DFT results

We ran r²SCAN+rVV10 on a TiO$_{2}$/GeO$_{2}$ superlattice (anatase structure, (001) orientation) ((m, n) = (1, 1) cation layers, stress σ = 0, space group I-4m2) (remark: not checked against measurements) and found that its average bond length d$_{av}$ of Ge is 1.889 Å, its minimum bond length around Ge is 1.887 Å, its effective co-ordination number of germanium is 6, its Δr$_{max}$(Ge) from the ideal site is 0.00 Å, its average bond length d$_{av}$ of Ti is 1.942 Å and its minimum bond length around Ti is 1.918 Å.